Crystal & Space group & System & Functional & Result \\
\hline
SnHg2STe2 & P3m1 & - & r²SCAN & ΔH$_f$ -0.2 eV per atom \\
monoclinic Sn$_2$VTiS$_8$ & P2/m & biaxially strained by -1% in the (001) plane & rev-vdW-DF2 & density of states N(E) averaged over approximately E$_F$ ± 0.4 eV 0.395 states/eV per atom; spin polarisation of the electronic states near the Fermi level 30.62 %; maximum site-projected spin moment 0.663 μ_B; E$_{strained}$ − E$_{unstrained}$ 1.345 meV/atom; average in-plane stress (tensile positive) -0.918 GPa \\